compound & space group & case & functional & remark & net spin on the atom (in its Voronoi cell) [electrons] \\
\hline
o-hafnia & Pca2$_{1}$ & C dopant on an O site paired with an O-site vacancy ($\mathrm{C_{O}}$–$\mathrm{V_{O}}$), charge +3, spin 1/2, on the O site with 3 Hf at a mean 2.10 Å and the O site with 4 Hf at a mean 2.18 Å, about C1 symmetry, nucleus: Hf with 7 O at 2.03 to 2.26 Å, 4.72 Å from the atom with the most spin & r2SCAN on HSE06 geometries & the electron may be partly the host's own & 0.005 \\
4H-silicon carbide & - & F dopant on a C site paired with a Si-on-C antisite defect ($\mathrm{F_{C}}$–$\mathrm{Si_{C}}$), 4H polytype, charge 0, spin 1/2, on the quasi-cubic site of C and the quasi-cubic site of C, about C1 symmetry, nucleus: Si with 4 C at 1.85 to 1.90 Å, 2.97 Å from the atom with the most spin & DD-PBE0 on HSE06 geometries & - & 0.017 \\